{"compound": "tetragonal BaLa2ZnTe5", "space_group": "I4/mcm", "method": "DFT (PBEsol)", "bulk modulus [GPa]": 42}
{"compound": "cubic Cs2SrMnI6", "space_group": "Fm-3m", "method": "DFT (PBEsol)", "formation energy [eV per atom]": -1.41}
{"compound": "Cd2Sn2S3Se", "space_group": "R3m", "method": "DFT (r2SCAN)", "volume [Å³ per atom]": 23.0}
{"compound": "trigonal Sr3Ti2SnO9", "space_group": "P-3m1", "method": "rigid-ion Morse (force field)", "elastic constant C44 [GPa]": 85.92, "Poisson's ratio (Hill average)": 0.260, "longitudinal speed of sound in a polycrystal [km/s]": 7.250, "transverse speed of sound in a polycrystal [km/s]": 4.132, "elastic Debye temperature [K]": 588.9}
{"compound": "Ta4Rh4Ga2BiSb", "space_group": "I-4", "method": "DFT (PBEsol)", "volume [Å³ per atom]": 18.5}
{"compound": "Hf6PtAl2", "space_group": "P-62m", "method": "DFT (r2SCAN)", "volume [Å³ per atom]": 20.1}
{"compound": "tetragonal LuFe2Si2", "space_group": "I4/mmm", "method": "BLYP", "volume [Å³ per atom]": 15.1}
{"compound": "tetragonal GaAlN2", "space_group": "P-4m2", "system": "ε_biax = +0.8% in the (001) plane", "method": "r²SCANh", "calculated smallest direct gap [eV]": 3.944}